Calculated properties

formula  case  method  kinetic energy of the W along the normal (at 162.68 fs) [eV]  kinetic energy of the W along the normal (at 210.68 fs) [eV]  kinetic energy of the W along the normal (at 270.68 fs) [eV]
W(110)(2×1)-O at half-monolayer coverage, threefold-hollow sites  recoil ejection of W from the surface, kick along the outward normal to the W atom, which has 10 W-W and 1 W-O bonds to the surface and lies 1.20 Å below the highest atom, 1.13 nm² cell at 0 K, one trajectory after a recoil of 11.22 eV  r2SCAN molecular dynamics  1.18  0.78  0.59